First-principles data

crystal	symmetry	theory	result
FeOF	C2	r2SCAN+U	magnetic moment 0.0 μB per atom
BeP2O4F4	P41212	r2SCAN+rVV10	theoretical density 2.51 g/cm^3; signed distance to the hull of all other phases (positive above) -35 meV atom⁻¹; cohesion energy 5.13 eV per atom
Mn6ZnGaC2	Fm-3m	PBE	E_form -0.1 eV per atom
Ba3Be2Si2O9	C2	PBEsol, quasi-harmonic to first order	PBEsol coefficient of linear thermal expansion (CLTE) at 300 K, averaged over the three axes 12.3 ppm/°C; PBEsol mean coefficient of linear thermal expansion (CLTE) between 300 and 1000 K 13.9 ppm/°C; PBEsol Grüneisen parameter γ at 300 K 1.34